Simulation summary

h-Al₂Ti, uniaxially strained by +1% along [010] by PET-OMAD-S (machine-learned potential) -> frequency of the lowest Γ-point optical mode (negative values denote imaginary frequencies) 209.9 1/cm
MgLi2 in Fd-3m, -1% biaxial strain in the (001) plane by DFT-PBEsol (remark: doubtful) -> frequency of the lowest Γ-point optical mode (negative values denote imaginary frequencies) 57.09 1/cm
MgO in P4/nmm, No. 129 by r2SCAN+rVV10 (remark: doubtful: the result may have an error that comes from the set-up or the analysis) -> frequency of the lowest Γ-point optical mode (negative values denote imaginary frequencies) 325.3 1/cm
Al₄AsPSb₂ in Pm, No. 6, pressurized to 1.5 GPa by DFT-PBE -> frequency of the lowest Γ-point optical mode (negative values denote imaginary frequencies) 57.74 1/cm